Simulation summary

When the saddle point for the gas-phase YCl3 + H → YCl2 + HCl abstraction reaction (doublet-state reaction) is calculated with ωB97X-D3(BJ), the interatomic distance R(Y-Cl) of the cleaving bond is 2.80 Å, the Mayer bond order for the Y-Cl bond being cleaved is 0.33, the incipient H–Cl bond distance is 1.30 Å and the Mayer bond order of the developing hydrogen–chlorine bond is 0.91.